Computed values

formula	space group	case	functional	remark	result
AuAg2CuIn	R3m	at 2 GPa	DFT (PBEsol)	doubtful	N(E) within ~0.2 eV of EF 0.266 states/eV per atom
θ-TaN	P-6m2	-4.5% biaxial strain in the (0001) plane, other dimensions held	DFT (PBE)	-	N(E) within ~0.2 eV of EF 0.029 states/eV per atom; E_strain 129.6 meV/atom; mean in-plane stress σ∥ (positive = tensile) -47.37 GPa
L21 CuNi2Sn	-	+2.4% [111] uniaxial strain	DFT (PBEsol)	-	N(E) within ~0.2 eV of EF 0.559 states/eV per atom; average Fermi velocity 5.975 10⁵ m/s; E_strain 4.485 meV/atom; σ (uniaxial, tension positive) 4.681 GPa
AgCoMo3Nb3	R3, No. 146	(0001) in-plane biaxial strain of +1.5%, no out-of-plane cell relaxation	DFT (PBE)	-	N(E) within ~0.2 eV of EF 1.172 states/eV per atom; spin polarization near the Fermi level 11.62 %; largest local magnetic moment (spin contribution) 1.031 μB; E_strain 8.879 meV/atom; mean in-plane stress σ∥ (positive = tensile) 6.093 GPa